First-principles data

Task: estimate the PET-OMAD-S (machine-learned potential) result for Cu$_{3}$TaS$_{2}$Te$_{2}$ in Cmm2.
Answer: formation energy -0.4 eV/atom